Simulation summary

Within r2SCAN, Ga_Si–Mg_Si in 4H-SiC (4H polytype, charge -1, Cs symmetry, atom: the defect's Mg, with 4 C as neighbours) (remark: the ground state's spin is unsure) is found to have a single-atom (Einstein) wavenumber (stiffest axis, with all other atoms held) of 389 cm-1, a single-atom (Einstein) wavenumber (middle axis, with all other atoms held) of 347 cm-1 and a single-atom (Einstein) wavenumber (softest axis, with all other atoms held) of 330 cm-1.

A surface Hf atom (bonded to 6 O; 0.8 Å below the adsorbate-free surface's top heavy atom) beside intact adsorbed RuCp2 on clean monoclinic HfO₂(001) slab (coverage 0.95 per nm²) was studied in PBEsol ΔSCF on r2SCAN+rVV10 geometries (remark: its lab check passed, but had no case like this; the surface is metastable, as it has a lower form; a bond of the surface opens; less sure for a transition metal in a compound), where its core-level Hf 4f7/2 binding-energy shift (relative to the substrate's own line) equals -0.23 eV.

The reaction Hf-N + H2 → Hf-H + H-N of one molecule with one Hf-N bond in amorphous-phase Hf₂Si₂O₅N₂ (at one 2.05 Å bond picked for a low product, with the attacked Hf bonded to 3 N and 3 O, and the leaving N to 1 Si and 2 Hf at angles of 116° and 130° to the bond, in the product) was studied in r2SCAN+rVV10 (remark: a learned potential made the glass; other bonds change too; the attacked bond doesn't fully break), where its distance from the attacked Hf to the leaving N equals 2.24 Å, its distance from the attacked Hf to the molecule's attacking H equals 2.14 Å, its distance from the molecule's attacking H to the transferred H equals 2.19 Å and its distance from the leaving N to the transferred H equals 1.04 Å.

Within harmonic transition-state theory on optB88-vdW//rev-vdW-DF2, Cl loss from MoO₂Cl₂* to give MoO₂Cl* and Cl* on the Si-terminated (110) facet of Mo₃Si already carrying 8.9 Si adatoms per nm² (1.35 nm² cell) (remark: the same calculation in rev-vdW-DF2 missed its lab check on clean surfaces' barriers; no saddle, as the path falls straight to the products; may be too fast, as any rise to the separated fragments isn't counted) is found to have a log10 of the reaction probability per collision from the gas (300 °C) of 0.0.

Within RPBE, one Co ad-atom on Co(0001), θ_Cl = 1/4 (remark: the same calculation in r2SCAN+rVV10 missed its lab check on metal adatoms; the adatom is only metastable, as it can enter the surface; the adatom is metastable, as it's lower once it enters or rearranges the surface; the added element's arrangement is assumed) is found to have an adsorption energy from the free atom (negative if bound) of -3.406 eV.

Ba/Nb co-doped tetragonal Hf₀.₅Zr₀.₅O₂ (P42/nmc) with 6.25% Ba and 12.5% Nb on the cation sites (stress-free, one quasi-random Hf13Zr13Nb4Ba2O64 cell) was studied in LDA (remark: the same calculation in r2SCAN+rVV10 missed its lab check; the tetragonal cell is distorted, and is tetragonal only on average), where its energy relative to the polar Pca21 phase equals 10.2 meV per formula unit.

rhenium interfacial diffusion at the coincidence-lattice interface of Ru(0001) against Ti-terminated TiN(111) (matched at 16:13 surface cells, rotated by 13.9°, TiN strained by 0.3% and 0.3%) was studied in RPBE (remark: the same calculation in r2SCAN missed its lab check; an idealized interface), where its activation energy including any defect formation (along [2-1-10]) equals 4.28 eV, its activation energy including any defect formation (along [01-10]) equals 4.28 eV, its activation energy in the easiest direction minus the bulk's equals -0.66 eV and its activation energy in the easiest direction minus the bulk's, plus the segregation energy equals -0.71 eV.

the Ru/o-HfO₂/Ru stack in short circuit ((111)-oriented Pca2_1 film, (0001)-oriented metal) (8 cation planes thick, hcp Ru strained to fit the film, abrupt single-domain model, polarization counted from cubic fluorite, at the interface that the polarization points toward) was studied in r2SCAN+rVV10 (remark: not checked against measurements), where its areal density of contacts from the film's O to the electrode's Ru equals 6.7 per nm², its shortest length of contacts from the film's O to the electrode's Ru equals 2.05 Å, its mean length of contacts from the film's O to the electrode's Ru equals 2.10 Å, its areal density of contacts from the film's Hf to the electrode's Ru equals 31.2 per nm², its shortest length of contacts from the film's Hf to the electrode's Ru equals 2.96 Å and its mean length of contacts from the film's Hf to the electrode's Ru equals 3.35 Å.

a 3-layer stack of BN in Ab Ca Ac stacking (sites lettered from the bottom, anions in capitals) was studied in rev-vdW-DF2 (remark: not checked against measurements; this method probably binds layers somewhat too strongly), where its interlayer binding energy (per interface) equals 20.76 meV/Å².

Within PBEsol with a finer k-mesh on r2SCAN+rVV10 geometries, a shorted capacitor of polar (Pca21) ZrO2 (001) between W(110) electrodes (8 cation planes thick, bcc W strained to fit the film, abrupt single-domain model, polarization counted from cubic fluorite, with 1/2 O removed for each outermost cation at its top interface, polarized toward the top interface) (remark: the same calculation in HSE06 missed its lab check) is found to have an electron barrier (interface that the polarization points away from) of 1.27 eV, an electron barrier (interface that the polarization points toward) of 1.11 eV, a hole barrier (interface that the polarization points away from) of 2.58 eV and a hole barrier (interface that the polarization points toward) of 2.75 eV.

The reaction I* + H* → HI(g) (recombinative desorption) at facing atoms of two dimer rows (Ge-I and Ge-H) on H/Ge(001)-(2×1), H-covered everywhere but the reaction site (2.56 nm² cell) was studied in RPBE//r2SCAN+rVV10 (remark: r2SCAN+rVV10 missed its lab check on barriers; no saddle was found), where its activation barrier equals 2.13 eV.

atomic P on the Mo/Si-terminated tetragonal MoSi2(110) surface (1.9 P atoms/nm², most stable site) was studied in rev-vdW-DF2, where its height of P above the clean surface's top atoms equals 1.71 Å, its distance from P to the nearest Si equals 2.24 Å and its Bader charge of P equals -1.05 e.

Within r2SCAN+rVV10, the reaction Si-H + H2S → Si-SH + H2 of one molecule with one Si-H bond in amorphous SiC:H dielectric whose H atomic fraction is 42% (represented by Si₄₀C₄₄H₆₀) (at one 1.48 Å bond picked as typical, with the attacked Si bonded to 1 H, 1 C and 2 Si, and the leaving H to 1 Si, in the product) (remark: the glass is a bond-switching model) is found to have a distance from the attacked Si to the molecule's S of 2.17 Å.

H at an interstitial site in amorphous In-Ga-Zn oxide (In:Ga:Zn = 5:1:6 at. ratio) (mean over samples, Fermi level at the conduction band minimum, against ½H2) was studied in DD-PBE0 (remark: a learned potential made the glass; the activation energy is too high, to judge by measurements), where its lowest formation energy plus long-range migration barrier (charge +1) equals 0.24 eV.

The etch step (*Si)3Si(OH) + HF(g) + H2O(g) → (*Si)2SiF(OH) + *SiH + H2O(g) (HF breaking the Si-Si back bond, with H2O as the proton's relay) on Si(111), with one OH on each top Si atom (1.15 nm² cell) was studied in r2SCAN+rVV10, where its length of the new Si-F bond in the product equals 1.62 Å and its length of the new Si-H bond in the product equals 1.49 Å.

Within r2SCAN, brittle cleavage parallel to the (210) crystallographic plane of Ir in #225 (cut between atomic planes 0.86 Å apart) is found to have a density of broken bonds of 60.5 per nm² and a longitudinal elastic stiffness along the plane's normal of 690 GPa.